cadmium mercury telluride (Cd4Hg3Te7) in #44, neutral Te_Hg (site 2 of 3), 28-atom simulation cell by PBEsol -> mean outward relaxation of the nearest neighbours around the defect 0.139 Å, maximum host-atom displacement 0.798 Å
Ti2Ir intermetallic in #139 by PET-OMat-S (machine-learned potential) -> C44 119.6 GPa, Poisson's ratio (Hill) 0.282, longitudinal sound speed in the polycrystalline material 5.311 km s⁻¹, speed of sound (shear waves, polycrystal) 2.928 km s⁻¹, elastic Debye temperature θ_D 389.9 K
L12 FePd3 by PBEsol (remark: doubtful: the average over energy may be far from the value at the Fermi level itself, and can even change the other way) -> D(E) averaged from about 0.4 eV below to about 0.4 eV above E_F 1.027 states/eV per atom, spin polarization ratio near the Fermi energy -49.30 %
magnesium ruthenium oxide (MgRuO4) in #13 by r2SCAN -> smallest interatomic separation 1.806 Å